{"compound": "BaSr2Bi2", "space_group": "P-3m1", "system": "on the lattice of BaSr2Sb2", "method": "r2SCAN meta-GGA", "remark": "without LO-TO splitting", "ω_max(Γ) [cm^-1]": 129}
{"compound": "Fe-Pt-Al compound FePtAl2", "space_group": "P4/mmm", "method": "DFT-LDA", "remark": "without LO-TO splitting", "ω_max(Γ) [cm^-1]": 465}
{"compound": "MnRh", "space_group": "Pm-3m", "system": "+2.4% biaxial strain in the (110) plane", "method": "HSE06 hybrid DFT", "remark": "without LO-TO splitting", "ω_max(Γ) [cm^-1]": 219}
{"compound": "KLiNb2O6", "space_group": "R3m", "method": "r2SCAN meta-GGA", "remark": "without LO-TO splitting", "ω_max(Γ) [cm^-1]": 928}